First-principles data

Na2HOBr(010) (P21/m), film thickness 7.4 Å by r2SCAN -> γ_surf 0.35 J/m^2
SrScAs (P4/nmm), (100) surface, 6.4 Å film by r2SCAN -> γ_surf 0.82 J/m^2
MgSc5Zn4 (P4/mmm), (110) surface, 9.3 Å film by r2SCAN -> γ_surf 1.39 J/m^2
NbAuAl(11-20) (P-6m2), film thickness 13.1 Å by r2SCAN+D3(BJ)+SOC (remark: doubtful: it includes the strain energy of another functional's geometry) -> γ_surf 2.17 J/m^2